First-principles data

Co5Ti6 (Cmmm, orthorhombic) was studied in r2SCAN, where its bare plasma frequency ωpl equals 3.41 eV, its rms electron group velocity at EF equals 2.99 ×10⁵ m/s, its ρ·λ equals 14.1 ×10⁻¹⁶ Ω m², its lowest Drude plasma frequency equals 3.34 eV, its maximum plasma energy ħω_p equals 3.46 eV and its resistivity–mean free path product along the best axis equals 13.5 ×10⁻¹⁶ Ω m². HfZr4Fe5 (P4/mmm) was studied in r2SCAN, where its bare plasma frequency ωpl equals 3.59 eV, its rms electron group velocity at EF equals 4.35 ×10⁵ m/s, its ρ·λ equals 18.0 ×10⁻¹⁶ Ω m², its lowest Drude plasma frequency equals 2.85 eV, its maximum plasma energy ħω_p equals 3.91 eV and its resistivity–mean free path product along the best axis equals 15.2 ×10⁻¹⁶ Ω m². Within r2SCAN+rVV10, C18H8Cl2CuI2N2O2 (P21/c) is found to have a magnitude of e²qQ/h at the Cl site of 69.7 MHz and a max. NQR freq. (Cl) of 34.9 MHz. IrNiSi (Pnma, orthorhombic) was studied in r2SCAN, where its bare plasma frequency ωpl equals 3.00 eV, its rms electron group velocity at EF equals 2.51 ×10⁵ m/s, its ρ·λ equals 15.2 ×10⁻¹⁶ Ω m², its lowest Drude plasma frequency equals 2.70 eV, its maximum plasma energy ħω_p equals 3.16 eV and its resistivity–mean free path product along the best axis equals 12.4 ×10⁻¹⁶ Ω m². Within r2SCAN+U, FeO24P6Sn3 (R3, rhombohedral) is found to have a rigidity modulus of 36.3 GPa, a Young's modulus E of 88.3 GPa, a transverse contraction ratio of 0.21, a density ρ of 3.45 g cm⁻³, a bulk modulus of 51.6 GPa and a universal elastic anisotropy (AU) of 0.83. Mg5Si2Sn2 (Cmce, orthorhombic) was studied in r2SCAN, where its E_form equals -0.11 eV per atom. TbCo2Ge2 (I4/mmm) was studied in r2SCAN, where its E_form equals -0.57 eV per atom. Ca2Cl7Cs2In (I4/mmm, tetragonal) was studied in r2SCAN+rVV10, where its distance to the convex hull equals 58 meV/atom, its cohesive energy Ec equals 3.84 eV per atom and its density ρ equals 3.02 g cm⁻³. Within r2SCAN, GeO12S3Zn (R3c, rhombohedral) is found to have an energy offset between the first and second valence bands of 0.00 eV. Within r2SCAN, O6SnTa2 (C2/m, monoclinic) is found to have a Sn 5s PDOS per atom integrated over occupied states of 1.9, an occupied Sn 5s band centre relative to the VBM of -3.87 eV, a Sn 5p PDOS per atom integrated over occupied states of 0.8, an occupied Sn 5p band centre relative to the VBM of -4.61 eV, a Ta 5d PDOS per atom integrated over occupied states of 2.4 and an occupied Ta 5d band centre relative to the VBM of -5.30 eV. CrTa5 (C2/m, monoclinic) was studied in r2SCAN, where its minimum Ta–Cr interatomic distance equals 2.70 Å and its shortest Ta–Ta distance equals 2.80 Å. Within r2SCAN+rVV10, Br6InLi2Tl3 (C2/m, monoclinic) is found to have an average volume per atom of 29.9 Å³/atom. Np2PdRbS4 (Cmcm, orthorhombic) was studied in r2SCAN, where its rubidium electric field gradient (Vzz) equals -2.00 ×10²¹ V/m², its Rb quadrupolar asymmetry parameter ηQ equals 0.33, its magnitude of e²qQ/h at the Rb site equals 6.47 MHz and its max. NQR freq. (Rb) equals 3.29 MHz. Within r2SCAN+U, F8MnNa6 (Fm-3m, cubic) is found to have an E_form of -2.96 eV per atom. Within r2SCAN+U, Li3CoMn2O6 (C2) is found to have a net spin moment of 0.00 μB/atom. Al4Ga2PtY (P4/mmm, tetragonal) was studied in r2SCAN, where its resistivity–mean free path product along the worst axis equals 23.3 ×10⁻¹⁶ Ω m². Within r2SCAN, Ba2Cu6GaSi (R-3m, rhombohedral) is found to have an optical reflectivity R at 450 nm of 47 %, an optical reflectivity R at 550 nm of 52 %, an optical reflectivity R at 633 nm of 57 % and an optical reflectivity R at 650 nm of 59 %. AuO6SrTe (C2, monoclinic) was studied in r2SCAN shifted to the HSE06 gap, where its long-wavelength index of refraction equals 2.20, its electronic part of the relative permittivity (εel) equals 4.83, its real part of the complex refractive index at 589 nm equals 3.11, its birefringence Δn at long wavelengths equals 0.385, its Δn at 589 nm equals 1.989 and its E_onset (direct absorption, α = 1/μm) equals 2.09 eV. Within r2SCAN, AlTa2Ti (P4/mmm, tetragonal) is found to have an orbital-resolved DOS at EF for Ti 3d (eV⁻¹ per Ti atom) of 1.52, an orbital-resolved DOS at EF for Ta 5d (eV⁻¹ per Ta atom) of 0.96 and an orbital-resolved DOS at EF for Al 3p (eV⁻¹ per Al atom) of 0.27. Within r2SCAN+rVV10, BiSe4U (C2/m, monoclinic) is found to have an effective mass mn* for electrons 13° away from the c axis of 3.1 m_e, a conduction-band effective mass along b of 4.4 m_e and an effective mass of electrons at an angle of 13° to the normal of the (100) plane of 12 m_e. NiSc3Y3 (C2/m, monoclinic) was studied in r2SCAN, where its mean Bader atomic volume of yttrium equals 24.1 Å^3, its mean Bader atomic volume of scandium equals 24.5 Å^3 and its mean Bader atomic volume of nickel equals 35.4 Å^3. tin(II) oxysulfate (P-42_1c, tetragonal) was studied in r2SCAN, where its mh* (ab plane) equals 4.3 m_e and its m*h,∥c equals 3.3 m_e. Pd6TaTe (P4/mmm, tetragonal) was studied in r2SCAN, where its DOS at EF with SOC equals 0.46 per eV per atom. plutonium(III) phosphate (P2_1/c, monoclinic) was studied in r2SCAN, where its elastic stiffness constant C11 equals 263 GPa, its elastic stiffness constant C12 equals 70.3 GPa, its elastic stiffness constant C13 equals 75.9 GPa, its elastic stiffness constant C22 equals 205 GPa, its elastic stiffness constant C23 equals 67.0 GPa and its elastic stiffness constant C33 equals 203 GPa.